{"formula": "CaF2-type platinum dialuminide", "case": "elements: metals", "xc": "r²SCAN", "energy of the cheapest swap of two unlike atoms [eV]": 3.32}
{"formula": "Mg38GeO40", "sg": "P1", "case": "elements: metals", "xc": "HSE06", "energy of the cheapest swap of two unlike atoms [eV]": 0.07}
{"formula": "Ac1 As2 Li3", "sg": "P-3m1", "case": "elements: metals", "xc": "r²SCAN", "energy of the cheapest swap of two unlike atoms [eV]": 2.50}
{"formula": "PtCu7", "sg": "Fm-3m", "xc": "r²SCAN", "energy of the cheapest swap of two unlike atoms [eV]": 0.14}